{"compound": "La2PoH4", "space_group": "R-3m", "system": "point defect I_Po, 1/4 substitution", "method": "r2SCAN+D4", "computed widest gap near the Fermi level [eV]": 1.673, "computed gap between filled and empty levels [eV]": 0.000}
{"compound": "SrGa2O4", "space_group": "Ama2", "system": "neutral O vacancy (site 1 of 3), 42-atom cell", "experiment": "undoped SrGa2O4 (phase not stated): optical gap 4.7 eV (optical absorption)", "method": "r2SCAN", "computed widest gap near the Fermi level [eV]": 2.872, "computed gap between filled and empty levels [eV]": 2.872}
{"compound": "In2Ga4Te5Se", "system": "point defect Ga_In (q = 0) (next to 1 Ga, 2 Se and 1 Te) in a sheet, calculated in a cell of 36 atoms", "method": "HSE06", "computed widest gap near the Fermi level [eV]": 2.140, "computed gap between filled and empty levels [eV]": 2.140}
{"compound": "BeZnS2", "space_group": "Pna2_1", "system": "point defect Al_Zn, 1/8 substitution", "method": "PBEsol", "computed widest gap near the Fermi level [eV]": 3.227, "computed gap between filled and empty levels [eV]": 0.000}
{"compound": "Cd2ZnTe3", "space_group": "Pm", "system": "point defect V_Te (q = 0) (site 4 of 6), calculated in a cell of 24 atoms", "method": "evGW0@r2SCAN", "computed widest gap near the Fermi level [eV]": 1.498, "computed gap between filled and empty levels [eV]": 1.498}
{"compound": "Ba2CaAl2P4", "space_group": "C2/m", "method": "HSE06", "computed widest gap near the Fermi level [eV]": 1.046, "computed gap between filled and empty levels [eV]": 1.046}
{"compound": "Cd7HgS2Se6", "space_group": "P3m1", "system": "point defect Hg_S (q = 0) (next to 3 Cd and 1 Hg), calculated in a cell of 32 atoms", "method": "HSE06", "computed widest gap near the Fermi level [eV]": 1.558, "net spin moment of the cell [μB]": 0.000, "largest spin moment on one atom [μB]": 0.000}
{"compound": "In3GaAl4P8", "space_group": "P3m1", "system": "point defect Zn_Ga, 1/4 substitution", "method": "r2SCAN+D3(BJ)", "computed widest gap near the Fermi level [eV]": 1.480, "computed gap between filled and empty levels [eV]": 0.000}
{"compound": "AuPO4", "space_group": "C2/c", "method": "r2SCAN", "computed widest gap near the Fermi level [eV]": 2.233, "computed gap between filled and empty levels [eV]": 2.233}
{"compound": "BeP2", "space_group": "C2/c", "system": "point defect Al_Be (site 1 of 2), 1/8 substitution", "method": "HSE06", "computed widest gap near the Fermi level [eV]": 1.492, "computed gap between filled and empty levels [eV]": 0.000}
{"compound": "Ge2Si", "space_group": "P-3m1", "method": "AM05", "computed widest gap near the Fermi level [eV]": 0.423, "computed gap between filled and empty levels [eV]": 0.423}
{"compound": "Sb2Se2Te", "space_group": "R-3m", "system": "point defect S_Te, 1/7 substitution", "method": "CAM-B3LYP", "computed widest gap near the Fermi level [eV]": 2.651, "computed gap between filled and empty levels [eV]": 2.651}